At the DFT (PBE) level, ScN (P6$_{3}$/mmc) (applied [0001]–[1$\bar{1}$00] shear of +3.38%) shows a hole mass (harmonic mean over directions) of 0.341 m_e.